Computed values

According to r²SCAN, the hafnium titanium germanide Hf3Ti2Ge3 (P63/mcm) has a lowest formation energy of an AB + BA antisite defect pair of 0.51 eV.